- monoclinic gallium sesquioxide, (Be_Ga + Cl_O) complex, charge +2, at a 4-fold site of Ga and a 3-fold site of O, C1 symmetry, local vibrational mode: the 2nd highest of 2: DFT-r2SCAN (remark: its lab check passed, but had no case like this; the ground state's spin is unsure; may lie within the host's longitudinal optical band) ω_harm 841 cm⁻¹
- Sn_3/(2×1)-O/W(110) (θ_O = 0.5 ML, O at 3-fold hollow sites), most stable isomer not lying flat on the surface: r²SCAN+rVV10 shortest intracluster Sn–Sn distance 2.80 Å, minimum distance to surface W atoms 2.77 Å, net Bader charge of the cluster 0.32 e, cluster-projected net spin moment, Hirshfeld scheme 0.0 μ_B, cluster adhesion energy referenced to the unrelaxed gas-phase cluster in its supported shape (positive means bound) 4.32 eV
- zincblende zinc monosulfide, Cl_S center: r²SCAN with HSE06 band edges (remark: a charge may not be stable; the host's gap may be too narrow; this method missed its lab check) (+1/-1) CTL above the VBM 3.32 eV, (+1/-1) CTL below the CBM 0.05 eV
- Hf0.5Zr0.5O2 (polar orthorhombic, No. 29) doped with Al on 6.25% of cation sites and Cl on 3.12% of anion sites, unstressed, disorder represented by a single Hf15Zr15Al2O62Cl2 quasirandom cell: DFT-r2SCAN (remark: not checked against measurements; uncertain, as one strain is very soft) K_VRH 168 GPa, Hill shear modulus, GH 91 GPa
- Ge dangling bond with three Ge back-bonds in the near-interface region of Ge(001) covered by GeO2, 1.5 Å into the Ge from interface 2, total charge 0, reaction: Ge• + HCl → Ge-Cl + H: DFT-r2SCAN (remark: one path at one site in one model; the released atom ends up bonded, not free; an end point may not be fully relaxed; the path dips below its start; the reactants have a lower arrangement; not checked against measurements) energy of the initial state with respect to the neutral dangling bond plus free HCl 1.10 eV
- monoclinic hafnium(IV) oxide, (C_O + La_Hf) complex, O site, CN = 3 (Hf), d_avg = 2.08 Å, M = 0 μB (q = +3), 1 μB (q = +2): DD-r²SCAN (remark: it has rearranged away from the named sites; such values missed their lab check) energy released on relaxing charge state +3 from the equilibrium geometry of charge state +2 to its own 1.58 eV, SHR in charge state +3, from the geometry of charge state +2 37, effective vibrational quantum ħΩ at charge +3 along the generalized coordinate Q between charge states +3 and +2 38 meV, energy released on relaxing charge state +2 from the equilibrium geometry of charge state +3 to its own 1.39 eV, SHR in charge state +2, from the geometry of charge state +3 32, effective vibrational quantum ħΩ at charge +2 along the generalized coordinate Q between charge states +3 and +2 39 meV
- reaction Si2H6* → 2 SiH3* on Ir(111) precovered with 2.5 Me-amd per nm², 1.61 nm² cell, Me-amd: N,N'-dimethylacetamidinate: rev-vdW-DF2 (remark: this method missed its lab check on clean surfaces' barriers; the path may rise further; any barrier to entering the layer is left out; only an estimate, as no saddle converged) Ea,app (from the gas-phase reactant) 0.12 eV
- dimerized Si0.5Ge0.5(100) (2×1) with one Cl adsorbed on every dimer atom, recoil ejection of GeCl from the surface, outward momentum normal to the surface imparted to the entire GeCl moiety, attached via 3 Ge–Si bonds with its Ge lying 2.09 Å beneath the topmost atom, 1.22 nm² simulation cell, 0 K: PBEsol on r²SCAN geometries (remark: not checked against measurements) frozen-fragment dissociation energy for loss of neutral GeCl 5.38 eV
- wurtzite GaN (space group P63mc), As on N's site next to interstitial F, charge 0, spin 1/2, about Cs symmetry, nucleus: Ga with 3 N at 1.93 to 1.95 Å, 1 F at 2.15 Å and 1 As at 2.40 Å, 2.4 Å from the atom with the most spin: r²SCAN on HSE06 geometries (remark: this charge is never the stable one; the isotropic part lacks core polarization; in a test radical the isotropic part was over 25% off the all-electron value) ⁶⁹Ga isotropic hyperfine coupling 25.9 MHz, dipolar hyperfine coupling T(⁶⁹Ga) (A∥ = A_iso + 2T) 21.1 MHz
- GaAs (gallium monoarsenide), Fe_i center: DFT-HSE06 (remark: a lower state may be missing; a charge may not be stable; this method missed its lab check on levels) zero-phonon transition energy for electron capture by the q = +2 defect 1.19 eV
- the reaction AlF3* → AlF2* + F* on Rh(100): harmonic transition-state theory on rev-vdW-DF2 (remark: this method missed its lab check on barriers) log10 of the forward rate constant in s⁻¹ at 200 °C 3.5, log10 of the forward rate constant in s⁻¹ at 300 °C 5.1, log10 of the forward rate constant in s⁻¹ at 400 °C 6.3, log10 of the backward rate constant in site⁻¹ s⁻¹ at 300 °C and unit coverages 11.2, log₁₀ of the surface reaction probability per collision from the gas phase at 300 °C -0.1
- MgO (space group Fm-3m), Tc on Mg's site, charge +3, spin 1, about D4h symmetry, nucleus: O with 1 Tc at 1.93 Å and 5 Mg at 2.18 to 2.36 Å, 1.93 Å from the atom with the most spin, mean of 4 alike: r²SCAN on HSE06 geometries ¹⁷O nuclear quadrupole coupling e²Qq/h 2.49 MHz, net spin within the atom's Voronoi cell 0.055 electrons
- Zn2SnO4 (P4122) with substitutional In_Zn on 3.12% of Zn sites, 7.7×10²⁰ /cm³, dopants: neutral and periodic, site neighbors: 6 O, lattice: undoped r2SCAN, site symmetry: 2, SOC: off: TASK on r²SCAN geometries (remark: not checked against measurements; another form is close in energy, and other methods may prefer it) free-electron density normalized to the dopant density (n/N_dop) 1
- short-circuited metal-insulator-metal stack (metal: Rh(111), insulator: wurtzite Zn0.67Mg0.33O(0001)), monodomain layer 8 cation planes thick, lower-fraction cation ordered into zigzag chains, abrupt junctions, fcc Rh strained to be commensurate with the layer, plane index rising toward the interface P points to: r²SCAN+rVV10 (remark: not checked against measurements) out-of-plane polar cation–anion displacement δz in cation plane 7 0.62 Å, out-of-plane polar cation–anion displacement δz in cation plane 8 0.68 Å
- amorphous oxide of In and Ga in the atomic ratio 2:1, O atom (bonded to 3 In and 1 Ga; to 2 In and 1 Ga without the defect; 2.34 Å from the defect) at an O vacancy with one H 4.3 Å away (charge -1; as H on metal; the missing O was bonded to 2 In and 1 Ga; the metals nearest to the vacant site are In at 1.8 Å, In at 2.0 Å, In at 2.2 Å, In at 2.3 Å and In at 3.8 Å): HSE06 on r²SCAN geometries (remark: such values missed their lab check; a learned potential made the glass; it may ionize in a larger cell; metals trap two of the electrons, and in HSE06 such forms are almost never as stable as charge +1; the sign means little, as η is near 1) electric quadrupole coupling constant C_Q of the O-17 nucleus -2.89 MHz
- amorphous oxide of In and Zn in the atomic ratio 1:3, In atom (bonded to 6 O; 3.81 Å from the defect) at an O vacancy (charge 0; the missing O was bonded to 1 In and 3 Zn; nearest metals Zn at 1.6 Å, Zn at 1.8 Å, Zn at 1.8 Å, In at 2.6 Å and Zn at 3.1 Å): HSE06 on r²SCAN geometries (remark: such values missed their lab check, which had only other elements; a learned potential made the glass) C_Q(¹¹⁵In) 206 MHz
- Cl absorbed at a subsurface interstitial site of the Mo/Si-terminated tetragonal MoSi2(110) surface, 1.9 × 10¹⁴ Cl atoms/cm², most stable position in the 2.15–4.3 Å depth range: rev-vdW-DF2 (remark: this method missed its lab check on pure metals; metastable, as a structure with a displaced host atom lies over 1 eV lower) energy of absorption per Cl atom from HCl gas, releasing ½ H2 gas (negative for exothermic uptake) 7.69 eV, energy difference ΔE with respect to Cl at the surface adsorption site 9.13 eV
- Si2CN4 (space group Aea2), Sn on Si's site: G0W0 from r²SCAN + r²SCAN relaxation energies (remark: may be too deep; the host's gap may be too narrow; not converged with the cell's size; not checked against measurements) (0/-2) CTL above the VBM 4.21 eV
- ordered Sc0.125Al0.875N (space group Cm), Nb_Al center, ordered alloy, 2a site coordinated by 4 N at an average distance of 1.91 Å, under the growth conditions most favorable for this defect, Δμ_Nb = -0.39 eV and Δμ_Al = -0.51 eV relative to the elemental phases: r²SCAN with HSE06 band edges (remark: the host itself is unstable; the chemical potentials are unsure; not checked against measurements) defect formation energy ΔHD,q (q = +2, EF = EV) -3.10 eV, defect formation energy ΔHD,q (q = +1, EF = EV) -0.14 eV, defect formation energy ΔHD,q (q = 0, EF = EV) 3.40 eV, defect formation energy ΔHD,q (q = -1, EF = EV) 8.21 eV, defect formation energy ΔHD,q (q = -2, EF = EV) 13.55 eV, formation energy for EF in the middle of the band gap 2.25 eV
- rutile SnO2 (space group P42/mnm), N on O's site next to Sb on Sn's site, charge +1, spin 1/2, about Cs symmetry, nucleus: Sb with 5 O at 1.98 to 2.01 Å and 1 N at 2.07 Å, part of the defect, 2.07 Å from the atom with the most spin: r²SCAN on HSE06 geometries ¹²¹Sb nuclear quadrupole coupling constant 118 MHz, net spin within the atom's Voronoi cell -0.007 electrons
- Te-doped InN (P63mc, 2.78% of N sites substituted, 8.9×10²⁰ cm⁻³), periodically doped with neutral impurities, r2SCAN cell parameters from before doping, excluding SOC: DFT-r2SCAN (remark: not checked against measurements) free-electron density normalized to the dopant density (n/N_dop) 1
- amorphous oxide of Ga and Zn in the atomic ratio 1:1, O atom (bonded to 4 Zn at 1.95 to 2.06 Å), defect-free, melt-quenched sample 7: LAK on r²SCAN geometries (remark: such values missed their lab check; a learned potential made the glass) electric quadrupole coupling constant C_Q of the O-17 nucleus -1.33 MHz
- rhombohedral barium metatitanate, Be_Ti center: DFT-r2SCAN (remark: this charge state isn't settled) nearest-neighbor Be-O distance (charge state +2) 1.64 Å, off-center distance of the Be dopant, charge state +2 0.71 Å, nearest-neighbor Be-O distance (charge state +1) 1.65 Å, off-center distance of the Be dopant, charge state +1 0.66 Å
- Ge(110) with H termination away from the reaction site, reaction GeH3Cl(g) → GeH3* + Cl* (dissociative adsorption) at two bonded surface atoms (bare Ge and bare Ge), surface cell area 1.36 nm²: rev-vdW-DF2//r²SCAN+rVV10 (remark: not checked against measurements) adsorption energy before reaction (negative if bound) -0.38 eV, energy of reaction, from isolated reactants to product -1.62 eV
- 4H-carborundum (space group P6_3mc), complex of Si on the C site and vanadium on the Si site, lowest-energy configuration for each charge state: DFT-HSE06 (remark: not checked against measurements) ΔEf (q = 0) at a hydrostatic volume change ΔV/V0 = -1.5% 363 meV, ΔEf (q = 0) at a hydrostatic volume change ΔV/V0 = +1.5% -355 meV, change in defect formation energy at -2% biaxial strain in the (001) plane for charge state 0 1125 meV, change in defect formation energy at +2% biaxial strain in the (001) plane for charge state 0 -1088 meV, change in defect formation energy at -1% strain under uniaxial stress along [100] for charge state 0, most favorable orientation 214 meV, change in defect formation energy at +1% strain under uniaxial stress along [100] for charge state 0, most favorable orientation -223 meV
- amorphous In-Ga-Zn oxide (In:Ga:Zn = 1:3:6), O atom (of a hydroxyl; neighbours Zn at 2.02 Å (which has 4 O), Ga at 2.10 Å (5 O), Zn at 2.28 Å (3 O); H at 0.967 Å; 0.97 Å from the defect) at interstitial H (charge -1; as a hydroxyl; nearest metals Zn at 2.3 Å, Zn at 2.5 Å, Ga at 2.6 Å, Ga at 2.6 Å and Zn at 2.7 Å): DFT-r2SCAN (remark: such values missed their lab check; a learned potential made the glass; it may ionize in a larger cell; metals trap two of the electrons, and in HSE06 such forms are almost never as stable as charge +1) electric quadrupole coupling constant C_Q of the O-17 nucleus -6.29 MHz, asymmetry parameter of the nuclear quadrupole interaction 0.18
- amorphous In-Ga-Zn oxide (In:Ga:Zn = 4:2:3), Ga atom (neighbours O at 1.88 and 1.90 Å; H at 1.62 Å; nearest metal Zn at 3.07 Å; 1.62 Å from the defect) with the most spin in its sphere at an O vacancy with one H 2.8 Å away (charge 0; as H on metal; the missing O was bonded to 2 In and 1 Ga; the metals nearest to the vacant site are Ga at 1.8 Å, Ga at 2.3 Å, In at 2.4 Å, Zn at 2.5 Å and In at 2.9 Å): LAK on r²SCAN geometries (remark: not checked against measurements; a learned potential made the glass; it may ionize in a larger cell; the isotropic part lacks core polarization; this form is never the stable one in HSE06) isotropic component of the ⁶⁹Ga hyperfine coupling tensor 2705 MHz, ⁶⁹Ga hyperfine tensor eigenvalue closest to zero 2618 MHz, principal value of A(⁶⁹Ga) with the second-largest magnitude 2624 MHz, principal ⁶⁹Ga HFCC (largest in magnitude) 2874 MHz
- Si3H8 on Si-terminated NbSi2(10-12) with 16.3 F atoms per nm² preadsorbed, 1.53 nm² surface supercell: rev-vdW-DF2 (remark: this method missed its lab check on clean surfaces; the surface itself rearranges; the layer rearranges into a lower form than its reference; it may split as it lands; an adsorbed state may be short-lived; the layer has a lower arrangement that the search missed; may include a further rebuilding of the surface; it binds differently on the clean surface) change in E_ads with respect to the pristine surface (positive = less strongly bound) 1.07 eV
- bare Pd(111) slab, Si atom (in Cl3Si; bonded to 3 Cl, and to 3 Pd of the surface) of reacted Si2Cl6 (split into Cl3Si (on Pd), 2 × Cl (on Pd) and ClSi (on Pd)), at a coverage of 0.95/nm²: RPBE ΔSCF on r²SCAN+rVV10 geometries (remark: its lab check passed, but had no case like this; other products may be lower) BE(Si 2p3/2) relative to the Fermi edge with single-line experimental calibration 101.05 eV
- aqueous cleavage of the Si-O bond of SiF-O at a corner of the cage Si4O6, whose other corners bear H (a cluster model of SiO2) by water (helped by H3PO4), microsolvated by 3 extra waters, 1 mol/L etchant, associative route: ωB97M-V/C-PCM//B3LYP-D4 (remark: this method missed its lab check) relative free energy of the product complex (PC) at 25 °C, with the sum of the isolated reactants set to zero -60.3 kJ mol⁻¹
- stack of ZrO2 (monoclinic, (010) orientation) between TiN(001) electrodes with its oxygen content raised by 5.5 atoms/nm², N atom (bonded to 1 N at 1.36 Å and 3 Ti at 2.03 to 2.04 Å; bonded to the added N; in the electrode's outer plane) at N on O's site (0.7 Å outside the electrode's outer plane) in a stack: LAK ΔSCF on r²SCAN geometries (remark: atoms' shifts narrowly missed their lab check; one small model of the interface; includes a wider rearrangement of the stack; atoms move off their sites) N 1s BE shift vs. the same atom without the defect 1.01 eV
- HF2⁻/NH4⁺ etching of the Si-H bond of the SiH2(GeH3)-H cluster (model for SiGe) in water, associative mechanism, 3 additional explicit waters, preformed etchant complex at 1 mol/L: PBE0-D3(BJ)/SMD//B3LYP-D4 (remark: this method missed its lab check) Gibbs free energy barrier at 25 °C (largest rise from the reactants or any preceding minimum) 74.4 kJ mol⁻¹, log10 k (Eyring, per bond, k in s⁻¹, 25 °C, 1 M preassociated etchant) -0.2